Computed values

r2SCAN predicts that the (10-10) GaAg2Ca surface (R-3m) (5.2 Å film) (remark: doubtful) has a N(E) within ~0.2 eV of E_F of 0.491 states/eV per atom.

PBEsol predicts that the (11-20) CuBa surface (R-3m) (8.7 Å film) has a N(E) within ~0.2 eV of E_F of 0.777 states/eV per atom.